Within HSE06 on r2SCAN geometries, a Ga atom (bonded to 4 O; 3.83 Å from the defect) at interstitial H (charge +1; as a hydroxyl; nearest metals Zn at 2.4 Å, Zn at 2.5 Å, Zn at 2.6 Å, Zn at 2.8 Å and Zn at 2.8 Å) in amorphous Ga-Zn oxide (Ga:Zn = 1:5) (remark: such values missed their lab check; a learned potential made the glass; the sign means little, as η is near 1) is found to have a nuclear quadrupole coupling constant C_Q of ⁷¹Ga of -18.0 MHz.

Within DFT (r2SCAN), a Ga atom (bonded to 4 O; 3.71 Å from the defect) at an O vacancy holding one H (charge -1; as H on metal; the missing O was bonded to 3 Ga; nearest metals Ga at 1.5 Å, Ga at 1.5 Å, Ga at 1.8 Å, Ga at 3.3 Å and Ga at 3.5 Å) in gallium zinc oxide (amorphous, 5 Ga per 1 Zn) (remark: such values missed their lab check; a learned potential made the glass; metals trap two of the electrons) is found to have a nuclear quadrupole coupling constant C_Q of ⁷¹Ga of 16.8 MHz and a η$_Q$ of 0.24.